DFT results

At the r²SCAN level, cubic CsC₁₀ [Im3̄] shows a B/G ratio of 1.93, a longitudinal sound velocity vL of 4.12 km/s, a transverse sound velocity of 2.28 km/s, an average sound velocity of 2.54 km/s, a θ_Debye of 324 K and a lower limit of lattice thermal conductivity of 0.89 W/m·K.
According to r²SCAN, tetragonal ZrRuAl₂ [P4/mmm] (remark: metallic, and in good metals electrons carry most of the heat) has a B/G ratio of 1.62, a longitudinal sound velocity vL of 6.51 km/s, a transverse sound velocity of 3.79 km/s, an average sound velocity of 4.20 km/s, a θ_Debye of 494 K and a lower limit of lattice thermal conductivity of 1.2 W/m·K.
According to r²SCAN, orthorhombic Y₃MgAgAu₂Ga₂ [Amm2] (remark: metallic, and in good metals electrons carry most of the heat) has a B/G ratio of 2.88, a longitudinal sound velocity vL of 3.96 km/s, a transverse sound velocity of 1.93 km/s, an average sound velocity of 2.17 km/s, a θ_Debye of 232 K and a lower limit of lattice thermal conductivity of 0.56 W/m·K.
According to r2SCAN+rVV10, tetragonal Ag₃Ga₃SiSe₈ [P4̄] has a B/G ratio of 3.08, a longitudinal sound velocity vL of 3.67 km/s, a transverse sound velocity of 1.75 km/s, an average sound velocity of 1.97 km/s, a θ_Debye of 201 K and a lower limit of lattice thermal conductivity of 0.47 W/m·K.
At the r²SCAN level, YMnNi4 [Cmmm] (remark: metallic, and in good metals electrons carry most of the heat) shows a B/G ratio of 2.06, a longitudinal sound velocity vL of 5.61 km/s, a transverse sound velocity of 3.05 km/s, an average sound velocity of 3.40 km/s, a θ_Debye of 421 K and a lower limit of lattice thermal conductivity of 1.1 W/m·K.
At the r²SCAN level, YAu3Zn2 [P63/mmc] (remark: metallic, and in good metals electrons carry most of the heat) shows a B/G ratio of 3.61, a longitudinal sound velocity vL of 3.54 km/s, a transverse sound velocity of 1.59 km/s, an average sound velocity of 1.79 km/s, a θ_Debye of 202 K and a lower limit of lattice thermal conductivity of 0.53 W/m·K.
At the r²SCAN level, orthorhombic SrCaSn [Pnma] shows a B/G ratio of 1.49, a longitudinal sound velocity vL of 3.96 km/s, a transverse sound velocity of 2.36 km/s, an average sound velocity of 2.61 km/s, a θ_Debye of 238 K and a lower limit of lattice thermal conductivity of 0.45 W/m·K.
At the r²SCAN level, tetragonal La₂MgIr₃As₄ [P4̄m2] (remark: metallic, and in good metals electrons carry most of the heat) shows a B/G ratio of 2.87, a longitudinal sound velocity vL of 4.34 km/s, a transverse sound velocity of 2.12 km/s, an average sound velocity of 2.38 km/s, a θ_Debye of 263 K and a lower limit of lattice thermal conductivity of 0.66 W/m·K.
At the r²SCAN level, TiFe3Si2 [P-3m1] shows a B/G ratio of 1.53, a longitudinal sound velocity vL of 8.36 km/s, a transverse sound velocity of 4.94 km/s, an average sound velocity of 5.47 km/s, a θ_Debye of 736 K and a lower limit of lattice thermal conductivity of 2.1 W/m·K.
At the r2SCAN+rVV10 level, tetragonal CeNI [P4/nmm] shows a B/G ratio of 1.41, a longitudinal sound velocity vL of 3.42 km/s, a transverse sound velocity of 2.06 km/s, an average sound velocity of 2.28 km/s, a θ_Debye of 234 K and a lower limit of lattice thermal conductivity of 0.50 W/m·K.
According to r²SCAN, triclinic Ca₅TiSn₄(BO₃)₁₀ [P1̄] has a B/G ratio of 2.01, a longitudinal sound velocity vL of 7.33 km/s, a transverse sound velocity of 4.01 km/s, an average sound velocity of 4.47 km/s, a θ_Debye of 601 K and a lower limit of lattice thermal conductivity of 1.7 W/m·K.
At the r2SCAN+U level, monoclinic ZnCoF₄ [C2/c] shows a B/G ratio of 1.95, a longitudinal sound velocity vL of 4.30 km/s, a transverse sound velocity of 2.38 km/s, an average sound velocity of 2.65 km/s, a θ_Debye of 355 K and a lower limit of lattice thermal conductivity of 1.0 W/m·K.
According to r2SCAN+U, triclinic Cr₃(PO₄)₂ [P1̄] has a B/G ratio of 1.73, a longitudinal sound velocity vL of 5.87 km/s, a transverse sound velocity of 3.35 km/s, an average sound velocity of 3.72 km/s, a θ_Debye of 486 K and a lower limit of lattice thermal conductivity of 1.3 W/m·K.
At the r²SCAN level, cubic NiRh₂Te₄ [Fd3̄m] (remark: metallic, and in good metals electrons carry most of the heat) shows a B/G ratio of 2.61, a longitudinal sound velocity vL of 4.25 km/s, a transverse sound velocity of 2.14 km/s, an average sound velocity of 2.40 km/s, a θ_Debye of 252 K and a lower limit of lattice thermal conductivity of 0.59 W/m·K.
According to r²SCAN, tetragonal BaPd₂AsP [I4/mmm] (remark: metallic, and in good metals electrons carry most of the heat) has a B/G ratio of 1.80, a longitudinal sound velocity vL of 4.15 km/s, a transverse sound velocity of 2.35 km/s, an average sound velocity of 2.61 km/s, a θ_Debye of 284 K and a lower limit of lattice thermal conductivity of 0.66 W/m·K.
At the r²SCAN level, rhombohedral Mg₃Sn₂ [R3̄c] (remark: metallic, and in good metals electrons carry most of the heat) shows a B/G ratio of 2.89, a longitudinal sound velocity vL of 4.10 km/s, a transverse sound velocity of 1.99 km/s, an average sound velocity of 2.24 km/s, a θ_Debye of 228 K and a lower limit of lattice thermal conductivity of 0.52 W/m·K.
At the r²SCAN level, tetragonal Ti₂VZn [P4/mmm] (remark: metallic, and in good metals electrons carry most of the heat) shows a B/G ratio of 2.30, a longitudinal sound velocity vL of 5.83 km/s, a transverse sound velocity of 3.06 km/s, an average sound velocity of 3.42 km/s, a θ_Debye of 407 K and a lower limit of lattice thermal conductivity of 1.1 W/m·K.
According to r²SCAN, orthorhombic Ti₆WCo₅ [Immm] (remark: metallic, and in good metals electrons carry most of the heat) has a B/G ratio of 1.85, a longitudinal sound velocity vL of 6.01 km/s, a transverse sound velocity of 3.37 km/s, an average sound velocity of 3.75 km/s, a θ_Debye of 466 K and a lower limit of lattice thermal conductivity of 1.2 W/m·K.
According to r²SCAN, tetragonal V₆MnCo [P4/mmm] (remark: metallic, and in good metals electrons carry most of the heat) has a B/G ratio of 2.14, a longitudinal sound velocity vL of 6.12 km/s, a transverse sound velocity of 3.28 km/s, an average sound velocity of 3.67 km/s, a θ_Debye of 471 K and a lower limit of lattice thermal conductivity of 1.3 W/m·K.
At the r²SCAN level, monoclinic MgZn₃S₄ [Pm] shows a B/G ratio of 2.43, a longitudinal sound velocity vL of 5.62 km/s, a transverse sound velocity of 2.90 km/s, an average sound velocity of 3.25 km/s, a θ_Debye of 354 K and a lower limit of lattice thermal conductivity of 0.85 W/m·K.
At the r2SCAN+rVV10 level, triclinic (NH₄)₄(HTeOF₃)(HTeSO₅F₃)(SO₄) [P1] shows a B/G ratio of 2.47, a longitudinal sound velocity vL of 3.84 km/s, a transverse sound velocity of 1.97 km/s, an average sound velocity of 2.20 km/s, a θ_Debye of 307 K and a lower limit of lattice thermal conductivity of 0.95 W/m·K.
At the r²SCAN level, Ca3Pd4Si2 [C2/m] (remark: metallic, and in good metals electrons carry most of the heat) shows a B/G ratio of 3.02, a longitudinal sound velocity vL of 4.58 km/s, a transverse sound velocity of 2.20 km/s, an average sound velocity of 2.47 km/s, a θ_Debye of 270 K and a lower limit of lattice thermal conductivity of 0.67 W/m·K.
According to r2SCAN+U, orthorhombic MnSc₂TeO₈ [Cmmm] has a B/G ratio of 1.90, a longitudinal sound velocity vL of 8.06 km/s, a transverse sound velocity of 4.48 km/s, an average sound velocity of 4.99 km/s, a θ_Debye of 663 K and a lower limit of lattice thermal conductivity of 1.9 W/m·K.
At the r2SCAN+rVV10 level, triclinic C₁₆H₁₁Cl₄CsO₆ [P1̄] shows a B/G ratio of 2.51, a longitudinal sound velocity vL of 3.07 km/s, a transverse sound velocity of 1.57 km/s, an average sound velocity of 1.75 km/s, a θ_Debye of 224 K and a lower limit of lattice thermal conductivity of 0.63 W/m·K.
At the r2SCAN+U level, rhombohedral YCr₂MoO₆ [R3] shows a B/G ratio of 2.28, a longitudinal sound velocity vL of 7.16 km/s, a transverse sound velocity of 3.77 km/s, an average sound velocity of 4.21 km/s, a θ_Debye of 561 K and a lower limit of lattice thermal conductivity of 1.6 W/m·K.
According to r²SCAN, rhombohedral Ca₂Rh₃Cu [R3̄m] (remark: metallic, and in good metals electrons carry most of the heat) has a B/G ratio of 2.49, a longitudinal sound velocity vL of 4.99 km/s, a transverse sound velocity of 2.55 km/s, an average sound velocity of 2.86 km/s, a θ_Debye of 329 K and a lower limit of lattice thermal conductivity of 0.84 W/m·K.
At the r2SCAN+rVV10 level, LiSrBi [Pnma] shows a B/G ratio of 1.26, a longitudinal sound velocity vL of 3.42 km/s, a transverse sound velocity of 2.12 km/s, an average sound velocity of 2.34 km/s, a θ_Debye of 228 K and a lower limit of lattice thermal conductivity of 0.46 W/m·K.
At the r²SCAN level, La4YS5 [I4/m] (remark: metallic, and in good metals electrons carry most of the heat) shows a B/G ratio of 2.06, a longitudinal sound velocity vL of 5.13 km/s, a transverse sound velocity of 2.78 km/s, an average sound velocity of 3.11 km/s, a θ_Debye of 318 K and a lower limit of lattice thermal conductivity of 0.70 W/m·K.
At the r2SCAN+U level, orthorhombic Fe₃(BO₃)₂ [Pnnm] shows a B/G ratio of 2.67, a longitudinal sound velocity vL of 7.06 km/s, a transverse sound velocity of 3.53 km/s, an average sound velocity of 3.96 km/s, a θ_Debye of 548 K and a lower limit of lattice thermal conductivity of 1.7 W/m·K.
According to r²SCAN, orthorhombic CaCuSi [Imm2] (remark: metallic, and in good metals electrons carry most of the heat) has a B/G ratio of 1.49, a longitudinal sound velocity vL of 5.92 km/s, a transverse sound velocity of 3.53 km/s, an average sound velocity of 3.90 km/s, a θ_Debye of 442 K and a lower limit of lattice thermal conductivity of 1.0 W/m·K.
According to r²SCAN, hexagonal CaSn₅ [P6/mmm] (remark: metallic, and in good metals electrons carry most of the heat) has a B/G ratio of 4.64, a longitudinal sound velocity vL of 3.11 km/s, a transverse sound velocity of 1.27 km/s, an average sound velocity of 1.44 km/s, a θ_Debye of 142 K and a lower limit of lattice thermal conductivity of 0.35 W/m·K.
At the r²SCAN level, SrCu4P2 [R-3m] (remark: metallic, and in good metals electrons carry most of the heat) shows a B/G ratio of 3.17, a longitudinal sound velocity vL of 4.74 km/s, a transverse sound velocity of 2.23 km/s, an average sound velocity of 2.51 km/s, a θ_Debye of 299 K and a lower limit of lattice thermal conductivity of 0.82 W/m·K.